Calculated properties

With r2SCAN+rVV10, we obtain for RhAsTe (P2$_{1}$3, no. 198) an enthalpy of formation of -0.57 eV atom⁻¹.

With DFT (r2SCAN), we obtain for LaOS (C2/m, no. 12) an enthalpy of formation of -2.84 eV atom⁻¹.

With r2SCAN+rVV10, we obtain for Ra$_{2}$PbF$_{6}$ (I4/mmm, no. 139) an enthalpy of formation of -3.58 eV atom⁻¹.

Calculations on cubic antiperovskite Sr$_{3}$SnO with r2SCAN+rVV10 yield an enthalpy of formation of -1.74 eV atom⁻¹.

With DFT (r2SCAN), we obtain for PaCl$_{5}$ (C2/m, no. 12) (no spin) an enthalpy of formation of -2.11 eV atom⁻¹. In the lab, PaCl5 (C2/c) shows a formation enthalpy of -1145 kJ/mol (single crystal, 298 K).

With DFT (r2SCAN), we obtain for LuCrC$_{2}$ (P6$_{3}$/mmc, no. 194) an enthalpy of formation of -0.32 eV atom⁻¹.

With r2SCAN+rVV10, we obtain for Na$_{2}$PdP$_{2}$S$_{6}$ (C2/m, no. 12) an enthalpy of formation of -0.67 eV atom⁻¹.

Calculations on TiReAl (I4mm, no. 107) with DFT-PBEsol yield an enthalpy of formation of -0.41 eV atom⁻¹.

Calculations on SiICl (P2$_{1}$/m, no. 11) with r2SCAN+rVV10 yield an enthalpy of formation of -0.74 eV atom⁻¹.

With r2SCAN+rVV10, we obtain for CsPbH$_{3}$ (Pm$\bar{3}$m, no. 221) an enthalpy of formation of 0.01 eV atom⁻¹.

With r2SCAN+rVV10, we obtain for YTeSe (Cmcm) an enthalpy of formation of -1.65 eV atom⁻¹.

Calculations on Tm$_{2}$NiPd$_{3}$In$_{2}$ (Pn$\bar{3}$m, no. 224) with DFT (r2SCAN) yield an enthalpy of formation of -0.78 eV atom⁻¹.